{"formula": "SiC (carborundum)", "sg": "P63mc, #186", "case": "sodium interstitial at an a-type edge dislocation threading along [0001], 4H polytype, Burgers vector 1/3⟨11-20⟩, line along [0001], glide plane (1-100), lowest core structure found, one defect per 10.1 Å of line", "xc": "HSE06 on r2SCAN geometries", "remark": "the same calculation in r2SCAN missed its lab check in Si; the clean core has a lower form, which was corrected for; may not be converged with the cell's size; a better reconstructed core would probably bind less", "dislocation binding energy with the Fermi level at the middle of the band gap, positive if attractive, defect charge +1 in the bulk and -1 at the dislocation core [eV]": 5.74, "defect–dislocation interaction energy at defect charge q = +1, with attraction counted as positive [eV]": 5.32}